Calculated properties

Within PET-OMAD-S+D3(BJ) (machine-learned potential), GaAlSeS (P3m1, #156) is found to have a C44 of 12.59 GPa and a VRH Poisson's ratio of 0.289.